Simulation summary

compound; space group; case; theory; remark; result
RuPdAlGa; Pmmm; -; HISS; -; N(E) within ~0.2 eV of EF 0.139 states/eV per atom
Y3PdHg2; P-3m1; -; HSE06 hybrid DFT; -; volume per atom 24.2 Å³ per atom
Ca2Rh2Ag; C2/m; -; DFT (PBEsol); -; N(E) within ~0.4 eV of EF 0.697 states/eV per atom
NbMo2VSi4; Pmm2; -; DFT (PBEsol); -; N(E) within ~0.2 eV of EF 0.609 states/eV per atom
TiCu3Ga4; P4/mmm; -; SevenNet-l3i5 (machine-learned potential); -; "elastic tensor component C44 12.69 GPa; Poisson's ratio (Hill) 0.418; polycrystalline longitudinal sound velocity 4.284 km s⁻¹; transverse wave speed cT in a polycrystalline solid 1.609 km s⁻¹; elastic Debye temperature θD 223.2 K"
PdPt2Sb2; R-3m; +2% uniaxial strain along [1-100]; DFT (PBEsol); -; "N(E) within ~0.2 eV of EF 0.368 states/eV per atom; energy relative to the unstrained structure 1.422 meV atom⁻¹; uniaxial normal stress (compression negative) 1.175 GPa"
La4Au2Zn3Ag3; Fmm2; -; HSE06 hybrid DFT; -; volume per atom 24.1 Å³ per atom
Cs2B2ZrO6; R-3m; -; DFT (PBEsol); doubtful: it relaxed to a cell whose proportions differ from the given one's by over 8%; calculated smallest valence-to-conduction band gap at the same k-point 3.505 eV
MgZnTe2; I-42d; -; DFT-LDA; -; softest optical mode frequency at q = 0 (negative if unstable) 48.48 1/cm
TiV; P2_1/m; -; DFT (PBEsol); -; "crystal density 5.584 g/cm^3; mean nearest-neighbor separation 2.543 Å; a-axis lattice constant 2.744 Å; unit-cell parameter b 4.193 Å; lattice parameter c 5.221 Å; β (conventional cell) 101.9 degrees"
Lu2RhNi; P4/mmm; -; HSE06 hybrid DFT; -; formation energy -0.79 eV/atom
LuBiO4; P2/c; -; DFT (PBEsol); -; effective mass of electrons 0.22 m0